DFT results

At the optB86b-vdW level, the cesium strontium bromide CsSrBr3 (space group Cmcm, orthorhombic) shows a magnetic moment of 0.00 μB per atom.
At the PBE level, CaGeB3 (space group C2/m) shows a density of 3.59 g/cm³, a cohesive energy of 5.25 eV/atom and a states at Fermi level of 0.08 per eV per atom.